Computed values

reaction SiH(CH3)3* → SiH(CH3)2* + CH3* on Ru(0001) precovered with 3.1 Me-amd per nm², 1.59 nm² cell, Me-amd: N,N'-dimethylacetamidinate by harmonic transition-state theory on RPBE//rev-vdW-DF2 (remark: the barrier may be too high, as the path starts above the reactants' lowest state; the barrier may be too low, as DFT didn't follow the whole path; may be too fast, as any rise to the separated fragments isn't counted) → log10 γ (reaction probability per gas-phase collision with the surface, no blocking by the layer, 300 °C) -36.5
MoF$_5$* dissociation to MoF$_4$* + F* on CH$_3$/Mo(110) with 7.1 CH$_3$ species/nm², lateral cell area: 1.12 nm² by harmonic transition-state theory on rev-vdW-DF2 (remark: this method missed its lab check on clean surfaces' barriers; the barrier may be too high, as the path starts above the reactants' lowest state; may be too fast, as any rise to the separated fragments isn't counted) → log10 γ (reaction probability per gas-phase collision with the surface, no blocking by the layer, 300 °C) 0.0
reaction HI* → H* + I* on Rh(111) precovered with 1.9 acac per nm², 1.57 nm² cell, acac: acetylacetonate by harmonic transition-state theory on r²SCAN+rVV10//rev-vdW-DF2 (remark: the same calculation in rev-vdW-DF2 missed its lab check on clean surfaces' barriers; any barrier to entering the layer is left out; the saddle is mainly another motion than the bond's breaking; the slab's lower magnetic state isn't used) → log10 γ (reaction probability per gas-phase collision with the surface, no blocking by the layer, 300 °C) 0.0
reaction Ir(CH2CHCHCH2)(Cp)* → Ir(Cp)* + CH2CHCHCH2* on Ir(111) precovered with 1.9 (Cp) per nm², lateral cell area: 1.61 nm² by harmonic transition-state theory on RPBE//rev-vdW-DF2 (remark: the layer has a lower arrangement that the search missed; DFT didn't follow the whole path; may be too fast, as any rise to the separated fragments isn't counted) → log10 γ (reaction probability per gas-phase collision with the surface, no blocking by the layer, 300 °C) -25.9